Simulation summary

Crystal & Symmetry & Case & Theory & Result \\
\hline
CaCd2ZnSe4 & R3m & - & rMGGAC & electron band mass 0.19 m₀ \\
ordered In$_{0.75}$Al$_{0.25}$As$_{0.75}$Sb$_{0.25}$ & Pmm2 & - & PET-OMat-S (machine-learned potential) & bulk modulus B$_0$ 48 GPa \\
SrAg$_2$GaS$_4$ & I$\bar{4}$2m & - & vdW-DF3-opt2 & average volume per atom 21.4 Å3/atom \\
ordered Cd$_{0.5}$Mg$_{0.5}$S & Pmn2$_1$ & ε_[001] = +1.2%, uniaxial & HSE06 & calculated lowest direct bandgap 3.012 eV \\